DFT results

[r2SCAN+D3(BJ)-ATM+SOC] La4PtPd3 in No. 25, neutral La vacancy defect (next to 3 Pd and 4 Pt), 32-site supercell: density of states within about 0.4 eV of the Fermi energy = 0.704 states/eV per atom